DFT results

isolated slab with 6 metal-atom layers built from bulk P42/nmc ZrO2 in the (101) orientation, indexed with a = 3.6 Å, b = 3.6 Å, c = 5.2 Å, (1×2) surface cell, unpassivated | r2SCAN+rVV10 (remark: not checked against measurements) | mean cation Bader charge Q_B in cation layer 1 from the surface, averaged over the upper and lower faces: 2.66 e | mean cation Bader charge Q_B in cation layer 2 from the surface, averaged over the upper and lower faces: 2.69 e | mean cation Bader charge Q_B in cation layer 3 from the surface, averaged over the upper and lower faces: 2.69 e
antipolar o-HfO2 (100) film (Pbca, freestanding, 6 cation layers thick), hkl for a 10.0 × 5.2 × 5.0 Å cell, ε_biax = +1.5%, bare | r2SCAN+rVV10 (remark: not checked against measurements; it may have no barrier to the lower form; only metastable) | mean cation Bader charge Q_B in cation layer 1 from the surface, averaged over the upper and lower faces: 2.57 e | mean cation Bader charge Q_B in cation layer 2 from the surface, averaged over the upper and lower faces: 2.65 e | mean cation Bader charge Q_B in cation layer 3 from the surface, averaged over the upper and lower faces: 2.66 e
a free-standing (101) film of 5 cation layers cut from tetragonal (P42/nmc) Hf0.5Zr0.5O2, indexed on a 3.6 × 3.6 × 5.2 Å cell, Hf and Zr in alternate planes, with 1 × (O replaced by 2 F) on each face per 45 Å² cell | r2SCAN+rVV10 (remark: not checked against measurements) | average cation Bader charge in cation layer 1 (counted from the surface with the higher vacuum level): 2.68 e | average cation Bader charge in cation layer 2 (counted from the surface with the higher vacuum level): 2.68 e | average cation Bader charge in cation layer 3 (counted from the surface with the higher vacuum level): 2.68 e | average cation Bader charge in cation layer 4 (counted from the surface with the higher vacuum level): 2.68 e | average cation Bader charge in cation layer 5 (counted from the surface with the higher vacuum level): 2.68 e